[LAK on r2SCAN geometries] amorphous InGaZnO4, Ga atom (bonded to 5 O; 3.16 Å from the defect) at interstitial H (charge -1; as H on metal; nearest metals Ga at 1.9 Å, In at 1.9 Å, Ga at 3.2 Å, Ga at 3.2 Å and Ga at 3.4 Å) (remark: such values missed their lab check; a learned potential made the glass; usually not the lowest form at this charge; includes a lasting rearrangement of the glass): quadrupole coupling C_Q of ⁷¹Ga = -20.9 MHz